Calculated properties

Mo [Im-3m] by revPBE -> DOS near EF (about ±0.4 eV) 0.662 states/eV per atom
gold, thin (110)-oriented layer, ~9 Å thick, outermost Au replaced by Ni by GGA-PBEsol -> DOS near EF (about ±0.2 eV) 1.234 states/eV per atom, spin polarisation near the Fermi level -67.92 %, maximum spin magnetic moment on a single atom 0.579 Bohr magnetons
Si4GeSn3 [Cm], As substituting for Ge, 1 in 4 by rVV10 (remark: doubtful: it includes the strain energy of another functional's geometry) -> substitution energy E_sub 0.38 eV
CoNi3Si8 (cobalt nickel silicide) [Pmmm, No. 47], neutral Co self-interstitial, 24-atom cell, chemical potentials of the pure elements by GGA-PBE (remark: doubtful: it includes the strain energy of another functional's geometry) -> energy of formation 0.46 eV
3R-zirconium(II) chloride, 2D sheet, 1 ML by PBE+rVV10L -> calculated energy gap 0.96 eV
Y2Pd2Pb [P4/mbm], (100) surface, 7.7 Å film by r²SCAN -> calculated energy gap 0.00 eV
orthorhombic tungsten hemicarbide by LAK -> DOS near EF (about ±0.4 eV) 0.459 states/eV per atom
Ca3LaSi8 (calcium lanthanum silicide) [P-4m2, No. 115], neutral vacancy on the Ca sublattice (site 2 of 2), 24-atom cell, chemical potentials of the pure elements by MACE-MPA-0 (machine-learned potential) -> energy of formation 2.62 eV
wurtzite gallium mononitride, O on the N site, -0.75% (0001) epitaxial strain, dopant fraction 1/18 by GGA-PBEsol -> substitution energy E_sub -0.58 eV
PtTiSe2Te2, Bi on the Te site (next to 3 Ti) in a sheet, site fraction 1/8 by GGA-PBE (remark: doubtful) -> vacuum work function 4.91 eV
Rh2CdPbGe2 [Cm] by SevenNet-0 (machine-learned potential) -> Hill-averaged shear modulus GH 14.14 GPa, E_Hill 40.48 GPa, maximum zone-centre vibrational frequency of the computational cell 209.7 cm^-1
Ga6Te3SeS2, 2D sheet by r²SCAN+rVV10 (remark: doubtful) -> ionization energy 5.19 eV
MgZnO2 (magnesium zinc oxide) [P3m1, No. 156], (11-20) surface, 4.9 Å slab by revPBE (remark: doubtful: it includes the strain energy of another functional's geometry) -> surface formation energy 1.02 J m-2
HfZrN2 [P-6m2], (11-20) surface, 9.4 Å film by RPBE -> calculated energy gap 0.00 eV
Ga3AsSb2 [P3m1, No. 156], Se on the As site, site fraction 1/4 by GGA-PBE -> DOS near EF (about ±0.4 eV) 0.118 states/eV per atom
beta-NaFeO2-type lithium gallium disulfide, (010) surface, 11.8 Å slab by PBE0@PBE -> calculated energy gap 4.80 eV [observed: bulk LiGaS2 (Pna21): band gap 4.15 eV]
SrLiNaGeS4 [I-4, No. 82] by LDA -> heat of formation -1.32 eV atom⁻¹
NbGeCSi [P3m1, No. 156], (11-20) surface, 7.3 Å slab by PW91 (remark: doubtful) -> DOS near EF (about ±0.2 eV) 0.352 states/eV per atom
ZB indium monophosphide, Sb on the P site, site fraction 1/16 by HSE06@PBE -> calculated widest gap in the density of states around EF 0.930 eV, calculated energy of the lowest unoccupied state relative to the highest occupied state 0.930 eV [observed: undoped InP (cubic (-43m), F-43m): band gap 1.35 eV]
Ti2VFe3 [P-3m1] by GGA-PBEsol -> out-of-plane (c-axis) ρλ product 9.108 10⁻¹⁶ Ω m², mixing energy relative to TiFe and VFe in the Pm-3m structure 11.83 meV per atom
titanium orthosilicate [F-43m, No. 216], neutral Ti self-interstitial, 24-atom simulation cell by r²SCAN -> total magnetization of the cell 2 Bohr magnetons, maximum spin magnetic moment on a single atom 1.698 Bohr magnetons
4H-carborundum, (10-10) surface, 5.3 Å slab, dangling bonds saturated with H by HSE06@PBE -> calculated minimum direct band gap 4.207 eV [observed: bulk SiC (cubic, F-43m): smallest direct gap 6.0 eV (300 K)]
SnGeO4 [P-42_1m, No. 113], In on the Sn site, site fraction 1/4 by r²SCAN -> lattice constant a 4.609 Å, lattice constant c 6.130 Å, doped-site bond distance d_avg, averaged over the 6 nearest neighbours 2.119 Å, relative change in mean atomic volume 1.364 %
demicheleite-(Br) (bismuth thiobromide), neutral vacancy on the S sublattice, 24-atom simulation cell by r²SCAN+D3(BJ) -> mean outward displacement of first-shell atoms from the defect site -0.178 Å, greatest distance moved by any host atom 0.464 Å